hybrid DFT (HSE06) predicts that wurtzite Ga0.75Sc0.25N with Y on 12.5% of the cation sites (stress-free, one quasi-random Ga30Sc12Y6N48 cell) (remark: the same calculation in r2SCAN+rVV10 missed its lab check) has an optical permittivity perpendicular to c of 5.46 and an optical permittivity along c of 5.62.
DFT (LDA) gives wurtzite GaN co-doped with Li (4.17% of cation sites) and P (4.17% of cation sites) (stress-free, Ga44Li2P2N48 SQS supercell, one configuration) (remark: the same calculation in r2SCAN+rVV10 missed its lab check) an optical permittivity perpendicular to c of 5.62 and an optical permittivity along c of 5.79.
DFT (LDA) gives wurtzite-type Al0.83Sc0.17N with gallium substituted on 33.3% of the cation sites (stress-free, Al24Ga16Sc8N48 SQS supercell, one configuration) (remark: the same calculation in r2SCAN+rVV10 missed its lab check) an optical permittivity perpendicular to c of 5.30 and an optical permittivity along c of 5.50.
DFT (LDA) predicts that wurtzite AlN with La on 25% of the cation sites (stress-free, one quasi-random Al36La12N48 cell) (remark: the same calculation in r2SCAN+rVV10 missed its lab check) has an optical permittivity perpendicular to c of 6.13 and an optical permittivity along c of 6.17.
DFT (r2SCAN) predicts that wurtzite-type AlN with gallium substituted on 33.3% of the cation sites (stress-free, Al32Ga16N48 SQS supercell, one configuration) (remark: the same calculation in r2SCAN+rVV10 missed its lab check) has an optical permittivity perpendicular to c of 4.53 and an optical permittivity along c of 4.71.
DFT (LDA) gives wurtzite AlN co-doped with Sr (4.17% of cation sites) and Sn (4.17% of cation sites) (stress-free, Al44Sr2Sn2N48 SQS supercell, one configuration) (remark: the same calculation in r2SCAN+rVV10 missed its lab check) an optical permittivity perpendicular to c of 4.72 and an optical permittivity along c of 4.91.
DFT (LDA) gives wurtzite GaN co-doped with Mg (16.7% of cation sites) and Ta (8.33% of cation sites) (stress-free, Ga36Mg8Ta4N48 SQS supercell, one configuration) (remark: the same calculation in r2SCAN+rVV10 missed its lab check) an optical permittivity perpendicular to c of 5.86 and an optical permittivity along c of 6.05.
DFT-PBEsol gives silicon-doped wurtzite Al0.75Sc0.25N (6.25% of the cation sites) with 2.08% compensating cation vacancies ((0001) film, εxx = εyy = 0%, single SQS cell (Al32Sc12Si3N48)) (remark: the same calculation in r2SCAN+rVV10 missed its lab check) an optical permittivity perpendicular to c of 5.21 and an optical permittivity along c of 5.49.
DFT (r2SCAN) gives wurtzite GaN co-doped with Li (8.33% of cation sites) and Ta (8.33% of cation sites) (stress-free, Ga40Li4Ta4N48 SQS supercell, one configuration) (remark: the same calculation in r2SCAN+rVV10 missed its lab check) an optical permittivity perpendicular to c of 5.73 and an optical permittivity along c of 6.04.
r2SCAN+rVV10 predicts that wurtzite Al0.67Sc0.33N with Ga on 16.7% of the cation sites ((0001) film at +2% biaxial strain, one quasi-random Al24Sc16Ga8N48 cell) (remark: this method missed its lab check) has an optical permittivity perpendicular to c of 5.22 and an optical permittivity along c of 5.48.
DFT-PBEsol predicts that wurtzite-type Al0.83Sc0.17N with gadolinium substituted on 16.7% of the cation sites (stress-free, Al32Sc8Gd8N48 SQS supercell, one configuration) (remark: the same calculation in r2SCAN+rVV10 missed its lab check) has an optical permittivity perpendicular to c of 5.70 and an optical permittivity along c of 5.87.
DFT (LDA) gives wurtzite-phase ZnO with an uncompensated oxygen vacancy concentration of 2.08% of O sites (Zn48O47 periodic cell, no epitaxial constraint, relaxed lattice) (remark: the same calculation in r2SCAN+rVV10 missed its lab check) an optical permittivity perpendicular to c of 4.92 and an optical permittivity along c of 5.02.